DFT results

- GaAs, O_{As}, charge state +1: r2SCAN + T-matrix (remark: not checked against measurements; the defect's scattering is probably a little low; a charged defect's resonance can depend on the cell's size) frequency of the lowest phonon-scattering resonance, sharp or broad, determined from scattering phase shifts 3.5 THz
- 4H-SiC (space group P6_3mc), Zn_{C}, 4H, C(h) site, charge state +1, 3 unpaired electrons: r2SCAN + T-matrix (remark: not checked against measurements; the defect's scattering is probably a little low; a charged defect's resonance can depend on the cell's size; leaves out scattering by the defect's spin or reorientation) frequency of the lowest phonon-scattering resonance, sharp or broad, determined from scattering phase shifts 4.2 THz
- β-Si3N4 (space group P6_3/m), vacant N lattice site, defect of charge +1 at the 6h site of N: PBEsol (partly with r2SCAN force constants) + T-matrix (remark: not checked against measurements; the defect's scattering is probably a little low; a charged defect's resonance can depend on the cell's size; this method makes the pure crystal's conductivity far too high; a lower structure may have been missed; this charge state may not be the stable one) frequency of the lowest phonon-scattering resonance, sharp or broad, determined from scattering phase shifts 3.5 THz
- zinc-blende InP (space group F-43m), interstitial Ni, neutral: HSE06 (partly with r2SCAN force constants) + T-matrix (remark: not checked against measurements; rough, as an atom is too loosely held to be harmonic) frequency of the lowest phonon-scattering resonance, sharp or broad, determined from scattering phase shifts 1.3 THz
- ZnInGaO4 (space group R3m), Ce_{In}, ordered approximant, net defect charge +1 e: PBEsol (partly with r2SCAN force constants) + T-matrix (remark: not checked against measurements; the defect's scattering is probably a little low; a charged defect's resonance can depend on the cell's size; the real, disordered material conducts heat much less well) frequency of the lowest phonon-scattering resonance, sharp or broad, determined from scattering phase shifts 2.3 THz
- β-Ga2O3, K_{Ga}, octahedral Ga site, -2 charge state: PBEsol (partly with r2SCAN force constants) + T-matrix (remark: not checked against measurements; the defect's scattering is probably a little low; a charged defect's resonance can depend on the cell's size) frequency of the lowest phonon-scattering resonance, sharp or broad, determined from scattering phase shifts 2.6 THz